crystal  symmetry  system  method  electron affinity [eV]  experimental value
platinum(IV) sulfide  P-3m1, no. 164  two-dimensional (2D) nanosheet, 1L  HSE06 hybrid DFT  4.35  -
tin(IV) selenide  -  neutral Sn monovacancy (V_Sn) in a sheet, supercell of 36 atoms  GGA-PBEsol  5.12  -
gamma-lithium aluminum oxide(001) slab  -  11.0 Å thick layer  PBE0@PBE  1.73  -
NaCl-type barium sulphide(110) slab  -  15.7 Å thick layer  GGA-PBE  1.78  BaS (cubic, Fm-3m): electron affinity = 0.84 eV (800 K)
Al2O3  -  (100) film, about 12 Å thick, with Sc for the outermost Al  GGA-PBE  2.16  -
B2Ba2CaO6(100) slab  C2/m, no. 12  4.2 Å thick layer  GGA-PBEsol  1.40  -
2H β-gallium(II) selenide  -  two-dimensional (2D) nanosheet, 2 ML  LDA+SOC  4.26  GaSe (phase not stated): electron affinity = 3.35 eV
P-copper tungsten sulfide  -  two-dimensional (2D) nanosheet, 4 ML  HSE06 hybrid DFT  4.18  -